compound; system; functional; remark; result
near-interface H interstitial in the nitrided SiO₂/4H-SiC(112̄0) stack; bonded to 1 C + 1 Si at q = +1 and to 3 Si at q = -1, 4H-SiC, 3.7 Å from interface 1; HISS; "one site in one model; the same calculation in HSE06 missed its lab check"; position of the +1/-1 charge transition level relative to the valence-band maximum of 4H-SiC 2.22 eV
extra carbon atom in an interstitial position near the Al₂O₃/SiC(0001) boundary (4H polytype); 1.1 Å from the Si-face 4H-SiC (0001) interface (interface 1) into the amorphous Al₂O₃, (1 Al + 2 O) bonded at q = +2, (3 Al + 1 O) bonded at q = -2; r²SCAN; "one site in one model; includes a wider rearrangement of the stack; the defect moves or rebonds away from this site; not converged with the cell's size; its depth differs with its charge; the same calculation in HSE06 missed its lab check"; position of the 0/-2 charge transition level relative to the valence-band maximum of 4H-SiC 1.88 eV